| crystal | symmetry | case | functional | remark | result |
|---|---|---|---|---|---|
| copper (Cu) | Fm-3m | randomly placed I atoms on Cu sites, concentration of 2.9 per 100 host sites | DFT-PBEsol | - | typical I–I nearest-neighbor distance 3.87 Å; typical shortest I–Cu distance for each I atom 2.60 Å; typical Cu–Cu nearest-neighbor distance 2.47 Å |
| clean Ge(001) 2×1 | - | reaction InCl3(g) → InCl2* + Cl* (dissociative adsorption; the two halves go to neighbouring atoms of two dimers in one row) at whichever two nearby dimer atoms give the lowest path (bare Ge and bare Ge), A = 2.56 nm² per surface cell | r2SCAN+rVV10 | this method missed its lab check on barriers; a lower path may exist; a state with two lone dangling bonds may have a lower, spin-polarized form; the saddle may be that of another motion | E_a from the adsorbed state 0.50 eV; E_TS relative to separated reactants -2.24 eV |
| bare GaAs(110) surface | - | C atom (bonded to 3 H and N; one of 8 alike) of intact adsorbed Hf(NMe2)4, coverage = 0.74/nm2 | r2SCAN ΔSCF on r2SCAN+rVV10 geometries | its lab check passed, but had no case like this | binding energy E_b of the carbon 1s level with respect to the vacuum level of the surface without adsorbates (calibrated to one measured line) 290.77 eV |
| 4H-silicon carbide | - | complex of S substituting for C and a vacant C site, minimum-energy configuration at every charge state | hybrid DFT (HSE06) | not checked against measurements | lowest eigenvalue of the elastic dipole tensor in charge state 0 (positive for lattice expansion) -7.6 eV; P_2 (q = 0), elastic dipole tensor eigenvalue with P_1 ≤ P_2 ≤ P_3 (positive for expansion) 18.9 eV; P_1 in the 0 charge state (elastic dipole principal values ordered P_1 ≥ P_2 ≥ P_3, positive for dilatation of the crystal) 23.1 eV |
| (0001) surface of β-Si3N4 covered with NH2 (6.0 nm⁻²) and NH (6.0 nm⁻²) | - | reaction N-H* + InEt3 → N-InEt2* + C2H6 (first ligand exchange), in-plane supercell area of 1.50 nm² | r2SCAN+rVV10 | - | vacuum-referenced highest occupied level of the reacted slab once any volatile product has desorbed -4.23 eV; slab LUMO energy relative to vacuum after the reaction step (any gaseous product removed) -1.18 eV; net change over the step in the simulation cell's out-of-plane dipole (positive outwards, initial surface to final surface, any gas-phase product removed) 0.01 e Å |
| a single H adatom on bare α-quartz SiO2(0001), closed by siloxane bridges | - | - | rev-vdW-DF2 | not checked against measurements | adatom binding energy relative to the free atom (negative = bound) -0.052 eV |
| amorphous In-Ga-Zn oxide (In:Ga:Zn = 1:4:1) | - | In atom (neighbours O at 2.06, 2.12 and 2.28 Å; nearest metal Ga at 2.80 Å; 1.72 Å from the defect) at an O vacancy with one H 3.0 Å away (charge 0; as a hydroxyl; the missing O was bonded to 1 In and 2 Ga; the metals nearest to the vacant site are Ga at 1.4 Å, In at 1.7 Å, Ga at 1.7 Å, Ga at 3.3 Å and Ga at 3.4 Å) | LAK on r2SCAN geometries | a learned potential made the glass; it may ionize in a larger cell | s-orbital spin population in the atom's PAW sphere 0.128 electrons; α minus β p-electron population in the atom's PAW sphere 0.044 electrons; spin-up minus spin-down d occupation in the atom's PAW sphere -0.005 electrons |
| InAl3As4 | P-43m | Y substituting for In, atomically ordered alloy | r2SCAN with HSE06 band edges | - | only stable charge state 0.00 e |